Computed values

Compound, Method, Remark, Ea relative to separately adsorbed reactants [eV]
the reaction MoCp2* + H* → Mo(Cp)* + CpH* on Si-terminated tetragonal MoSi2(112), optB88-vdW//rev-vdW-DF2, "the same calculation in rev-vdW-DF2 missed its lab check; the surface itself rearranges; the saddle is only one stage's, and another may be higher; DFT didn't follow the whole path", 1.28